Compound  System  Theory  Remark  Result
4H-SiC (space group P6₃mc) with 1.56% of the Si atoms replaced by Mg (7.6×10²⁰ cm⁻³)  r2SCAN cell dimensions of the dopant-free crystal, periodic neutral dopants, k site 4-fold coordinated by C, local point group 3m, spin-orbit effects excluded  LAK on r²SCAN geometries  not checked against measurements; another form is close in energy, and other methods may prefer it; the valence band edge is ill-defined  theoretical average energy above E_v of the dopant-induced gap band in the minority-spin channel 0.31 eV; theoretical onset of the impurity band in the gap (minority spin, VBM set to zero) 0.05 eV; theoretical top of the minority-spin in-gap impurity band relative to the VBM 0.54 eV; fractional occupancy of the in-gap impurity band in the minority-spin channel 33 %; Mg character of the minority-spin in-gap impurity band 5 %; weight on the first coordination shell of Mg of the minority-spin impurity band (IB) within the bandgap 44 %
GaSb (F-43m) with a substitutional carbon concentration of 1.1×10²¹ cm⁻³ (6.25% of the gallium sublattice)  neutral dopants in a periodic supercell, lattice constants fixed at the undoped r2SCAN+rVV10 values, without SOC  LAK on r²SCAN geometries  not checked against measurements; its carriers are neither clearly free nor bound  theoretical average energy above E_v of the dopant-induced gap band in the minority-spin channel 0.63 eV; theoretical onset of the impurity band in the gap (minority spin, VBM set to zero) 0.00 eV; theoretical top of the minority-spin in-gap impurity band relative to the VBM 0.81 eV; fractional occupancy of the in-gap impurity band in the minority-spin channel 39 %; C character of the minority-spin in-gap impurity band 13 %; weight on the first coordination shell of C of the minority-spin impurity band (IB) within the bandgap 40 %